formula; system; functional; remark; lattice thermal conductivity perpendicular to the c axis at 300 K [W/(m K)]; κL ∥ c at 300 K [W/(m K)]
4H-silicon carbide; Ru substituting for Si, 4H polytype, Si(h) site, q = 0, defect concentration 1×10²⁰ cm⁻³; PBEsol (partly with r2SCAN force constants) + T-matrix and Boltzmann transport; "the same calculation in r2SCAN missed its lab check; from a small supercell, whose images affect the defect strongly"; 170; 150